r2SCAN+rVV10 run on tantalum substituting for Si at the coincidence-matched interface of Si-terminated CoSi2(111) and two sheets of graphene, one solute atom per 1.10 nm², matched at 3:7 surface cells, rotated by 10.9°, graphene strained by 0.1% and 0.1% (remark: not checked against measurements; an idealized interface, with no sites tried inside the graphene) finished: E_seg^FS, substitutional solute from bulk CoSi2 to the CoSi2 fracture surface (negative = bound) = -0.27 eV
r2SCAN run on Ag on the Co site at the CSL interface between Si-terminated CoSi2(111) and β-Si3N4(0001), A = 0.49 nm² per solute, coincidence lattice of 4:1 surface meshes, azimuthal rotation 0°, Si3N4 strained by -1.2% and -1.2% (remark: not checked against measurements; an idealized interface, with no sites tried inside the Si3N4; depends on the coverage, as the cell is narrow; the fracture surfaces are metastable) finished: E_seg^FS, substitutional solute from bulk CoSi2 to the CoSi2 fracture surface (negative = bound) = -1.44 eV